Formula & Method & Result \\
\hline
Ga in a void of the film (site 2, with 1 Ti and 5 Si as neighbours) at a contact of amorphous Ti0.50Si0.50 on Si, sample 4 & r2SCAN (VASP, relaxed) & E_seg relative to the bulk -0.212 eV; electron injection barrier shift -0.00409 eV; dopant-induced volume change 10.0 Å^3 \\
H2FSi-OH & B3LYP-D4 (PySCF) & D(Si–O) 5.442 eV; E_rxn with atomic fluorine -1.179 eV \\
O2 on the bare Os(0001) surface & the mean of r2SCAN and BEEF-vdW & activation energy for O2 dissociation 0.00 eV; dissociative adsorption energy of O2 -4.89 eV; Φ before O2 adsorption 5.47 eV \\
carbon diffusing via Si⁰–Si²⁺–NH at the SiO2/Si(001) interface, with NH substituted for oxygen (model A, entry 47, Si–Si bond length 2.36 Å, Si–O–Si bond angle 147°) & r2SCAN (VASP, on a learned potential's structure, mesh: 2) & E_final − E_initial for the jump 1.31 eV; hopping barrier 2.61 eV \\